With DFT-r2SCAN, we obtain for SrHg₂F₄ (R-3m, #166) a density of 7.15 g/cm^3, a formation energy ΔE_cp relative to the most competing phases of 57 meV atom⁻¹ and a cohesive energy (E_coh) of 3.43 eV per atom.
With DFT-r2SCAN, we obtain for Li₂P₂S₆ (C2/m, #12) an ε_∞ of 4.89.
Calculations on ThSiSe (I4/mmm, #139) with r2SCAN+rVV10 yield a solar absorptance of a flat surface of 55 %, a LSPR quality factor −ε′/ε″ (λ = 1064 nm) of 0.00, a spectral reflectance at 1064 nm of 62 %, a luminous transmittance in daylight (10 nm film) of 41 %, a polarization contrast in reflectance at 1064 nm of 34 points and an intermediate-to-maximum principal plasma frequency ratio of 1.
With r2SCAN, of the electrons alone, at long wavelengths, we obtain for TaO2(ClO2) (P21) a refractive index anisotropy (Δn) of 0.243 and a n of 2.187.
Calculations on Li₃LuF₆ (C2, #5) with DFT-HSE06 yield a calculated smallest direct band-gap energy E_g,dir of 9.42 eV.
Calculations on Cs2Te2O5 (Imm2) with HSE06 with spin-orbit coupling yield a CBM Rashba splitting coefficient calculated with HSE06 of 0.49 eV Å, a fraction of the CBM spin texture along a single axis (HSE06) of 100 %, an overall weight of one spin axis in the CB-edge spin texture with the HSE06 hybrid functional of 100 %, a valley splitting at the valence band maximum (HSE06) of 0.000 meV and an offset of the smallest direct gap above the band gap from the HSE06 hybrid functional with spin-orbit interaction of 0.00 eV.
Calculations on Th₂PtGe₂ (P-3m1, #164) with PET-MAD, Reuss's bound at 300 K (on a structure that the potential relaxed and DFT didn't) yield a MLFF Reuss bound on the bulk modulus at T = 300 K of 98 GPa.
Calculations on CaInBr₃ (Cmcm, #63) with r2SCAN+rVV10 with independent particles and HSE06's gap, at 589 nm yield a Δn at 589 nm (for hν < direct E_g) of 0.018 and a n at 589 nm (for ħω < direct E_g) of 2.11.
Calculations on ThPd₂ (I4/mmm, #139) with DFT-PBEsol yield an ω_log of 10.8 meV and a λ × mean-squared phonon energy of 25 meV².
Calculations on LuBO₃ (R3, #146) with DFT-HSE06 yield a calculated bandgap energy of 6.0 eV.
With DFT-r2SCAN, we obtain for LiN3 (C2/m) a density of 1.76 g/cm^3, a formation energy ΔE_cp relative to the most competing phases of -5 meV atom⁻¹, a cohesive energy (E_coh) of 4.15 eV per atom and a density of states at the Fermi energy of 0.28 per eV per atom. As measured, LiN3 (monoclinic, C2/m) has a density of 1.83 g/cm³.
With DFT-PBEsol, we obtain for LiNiAl₅ (P4/mmm, #123) a density of 3.10 g/cm^3 and a density of states at the Fermi energy of 0.32 per eV per atom.